Calculated properties

A two-dimensional (2D) nanosheet of GaTe (two layers, parallel, Te over Te) was studied in MACE-MPA-0+D3(BJ) (machine-learned potential), where its binding energy of the two layers equals 0.171 J/m².
A two-dimensional (2D) nanosheet of ordered In0.5Ga0.5Se was studied in HSEsol, where its calculated band gap equals 2.4 eV.
2H delafossite CuAlO2 was studied in DFT (PBEsol), where its mean electron mass equals 0.69 m_e.
Within MACE-MPA-0+D3(BJ) (machine-learned potential), Ga6P5As [Cm] is found to have a bulk modulus of 84 GPa.
Within PET-OMat-S (machine-learned potential), ordered Ga2P0.5As0.5Bi [Cm] is found to have an energy of formation of -0.1 eV/atom.
ordered Hf0.25Zr0.25Ti0.5N [Cm] (1 + 1 superlattice) was studied in MACE-MPA-0 (machine-learned potential), where its volume equals 11 Å³/atom.
LaPt2GeSi [P4/nmm] was studied in MS2, where its density of states within about 0.4 eV of the Fermi level equals 0.502 states/eV per atom.
Within revPBE, TiAl [P-6m2] (1 + 1 superlattice) (remark: doubtful: the average over energy may be far from the value at the Fermi level itself, and can even change the other way) is found to have a density of states within about 0.4 eV of the Fermi level of 1.060 states/eV per atom.
Within r2SCAN meta-GGA, Ti2Sn [P63/mmc] is found to have a calculated band gap of 0.0 eV.
A sheet of MoSeTe (two layers, parallel, Se over Te) was studied in PET-MAD-S 1.6+D3(BJ) (machine-learned potential), where its binding energy of the two layers equals 0.286 J/m².
Within DFT (PBE), InSn [P3m1] (4 + 4 superlattice) is found to have a density of states within about 0.4 eV of the Fermi level of 0.522 states/eV per atom.
A two-dimensional (2D) nanosheet of Sb2Se2Te (two layers, parallel, Se over Se) was studied in DFT-LDA (remark: doubtful), where its ionization energy equals 4.9 eV.
A two-dimensional (2D) nanosheet of PtSe2 (two layers, parallel, Se over Pt) was studied in PBE+D3(BJ), where its electron affinity equals 4.5 eV.
Within r2SCAN meta-GGA, LaBiTe2F2 [P3m1] (2 + 2 superlattice) is found to have a mean electron mass of 0.61 m_e.
Within HSE06@PBE, a two-dimensional (2D) nanosheet of CdI2 (two layers, parallel, I over Cd) is found to have an ionization energy of 6.8 eV.
InBAl2Sb2AsP [Pm] (2 + 2 superlattice) was studied in DFT (PBEsol), where its density of states within about 0.4 eV of the Fermi level equals 0.084 states/eV per atom.
Mn6AgZnCN [P4mm] (1 + 1 superlattice) was studied in PET-OMat-S (machine-learned potential), where its volume equals 12 Å³/atom.
AlInB2Sb4 [P-4m2] (2 + 2 superlattice) was studied in r²SCAN+D4, where its density of states within about 0.4 eV of the Fermi level equals 0.093 states/eV per atom.
Within GFN1-xTB (tight binding), TiWSe4 [P-6m2] (remark: doubtful: it relaxed to a cell whose proportions differ from the given one's by over 8%) is found to have a density of states within about 0.4 eV of the Fermi level of 0.605 states/eV per atom and a highest zone-centre vibration of the computed cell of 295.9 cm⁻¹.
Within DFT (PBE), Mg2RbAgF6 [P4/mmm] (1 + 1 superlattice) is found to have a bulk modulus of 72 GPa.
ordered Al0.5Ga0.5N [P3m1] (2 + 2 superlattice) was studied in DFT (PBE), where its mean electron mass equals 0.23 m_e.
Within MACE-MPA-0 (machine-learned potential), PdPtGe2 [Pmc21] (1 + 1 superlattice) is found to have an energy of formation of -0.5 eV/atom.
ordered Mg0.5Cd0.5GeAs2 [I-4] (1 + 1 superlattice) was studied in r2SCAN meta-GGA, where its hole mass (harmonic mean over directions) equals 0.136 m_e.
Within PBE+D3(BJ), a sheet of SnS2 (two layers, turned 180°, S over S) is found to have an ionization energy of 6.8 eV.